First-principles data

formula  symmetry  case  method  remark  result
RbCrI3  C2/m  (100) surface, 13.6 Å film  r²SCAN+rVV10  doubtful: it includes the strain energy of another functional's geometry  specific surface energy 0.20 J/m²
CaNi4Sn6  I-42m  -  MACE-MPA-0 (machine-learned potential)  without LO-TO splitting  ω_max(Γ) 216 cm⁻¹
SnSb2Te4  R-3m  point defect Ti_Sn, site fraction 1/4  LDA+U  doubtful: the moment doesn't fit the electron count, so bands are partly filled on this k-mesh  total spin moment ms of the cell 1.597 μ_B; maximum local spin moment 1.085 μ_B
LaRhNiSnSb  P4/nmm  -  HSE  -  D(E) averaged from about 0.4 eV below to about 0.4 eV above EF 0.433 states/eV per atom
Mg2Cd2Zn2Se5S  C2  -  GGA-PBEsol  doubtful  static dielectric constant κ 9.4
paramelaconite (Cu4O3)  -  point defect Be_Cu (4-fold site), Be doping level: 12.5%  BEEF-vdW  -  D(E) averaged from about 0.4 eV below to about 0.4 eV above EF 0.334 states/eV per atom; spin polarization near EF -6.80 %; total spin moment ms of the cell 2.224 μ_B; maximum local spin moment 0.452 μ_B
(11-20)-oriented Cd5SSeTe3 surface  R3m  8.9-Å-thick slab  GGA-PBEsol  -  valence band maximum below the vacuum level 5.47 eV
(11-20)-oriented KLuO2 surface  P6_3/mmc  8.4-Å-thick slab  optPBE-vdW  -  valence band maximum below the vacuum level 3.24 eV
SnGeO2  P4/nmm  point defect Sn_i×, 32-atom supercell, elemental reference states  r²SCAN  doubtful: it includes the strain energy of another functional's geometry  defect formation energy 5.18 eV
HfSe2  -  point defect Te_Se in a sheet, site fraction 1/32  r²SCAN+D3(BJ)  -  electron affinity χ 4.92 eV
MgPtCu4  F-43m  point defect In_Mg, site fraction 1/4  rev-vdW-DF2  -  D(E) averaged from about 0.4 eV below to about 0.4 eV above EF 0.362 states/eV per atom
NaZnSO4F  C2/c  N substituting for O (site 2 of 2), 1 in 16  HSE  -  a-axis length 6.739 Å; lattice constant b 8.682 Å; cell length c 7.154 Å; average nearest-neighbor distance at the doped site 1.570 Å; volumetric strain based on volume per atom 0.944 %